Calculated properties

Compound	Space group	Case	Method	Remark	Result
TiZrTe4	P2/m	uniaxial [001] strain of -2%	HSE06+D3(BJ)	-	lowest optical phonon at the zone centre (negative if imaginary) 74.81 cm⁻¹
MoZrHfN2	R3m	-	PET-OMAD-S (machine-learned potential)	-	lowest optical phonon at the zone centre (negative if imaginary) 68.19 cm⁻¹
Al3InSb4	Pmm2	-	PBEsol+D3(BJ)	-	lowest optical phonon at the zone centre (negative if imaginary) 42.36 cm⁻¹
AlB3N4	P-4m2	at 12 GPa	r2SCAN	-	lowest optical phonon at the zone centre (negative if imaginary) 295.0 cm⁻¹; mean lattice thermal conductivity at 300 K 281.5 W/(m K); lattice thermal conductivity across the c axis at 300 K 329.6 W/(m K); lattice thermal conductivity along the c axis at 300 K 185.4 W/(m K); mean lattice thermal conductivity at 300 K with a single isotope of each element 316.5 W/(m K)
AlBr2	C2/m	-	rVV10	doubtful: it relaxed to a cell whose proportions differ from the given one's by over 8%	lowest optical phonon at the zone centre (negative if imaginary) 35.14 cm⁻¹
MoCo2VTa2	C2/m	-	HSE06	-	lowest optical phonon at the zone centre (negative if imaginary) 65.95 cm⁻¹
hexagonal FeInO3	-	9 GPa	PBEsol	not the ground state; doubtful	lowest optical phonon at the zone centre (negative if imaginary) 82.77 cm⁻¹
AgYTe2	P-3m1	-	PET-OMAD-S+D3(BJ) (machine-learned potential)	-	lowest optical phonon at the zone centre (negative if imaginary) 76.13 cm⁻¹